Simulation summary

We ran r²SCAN on HSE06 geometries on a defect pair of substitutional Cl on the C site and substitutional Ga on the Si site in 4H-CSi (4H polytype, charge +1, spin 1/2, on the hexagonal site of C and the hexagonal site of Si, about Cs symmetry, nucleus: Si with 4 C at 1.89 to 1.91 Å and 1 Si at 2.63 Å, 2.63 Å from the atom with the most spin) and found that its Voronoi atomic spin population ρ is 0.050 electrons.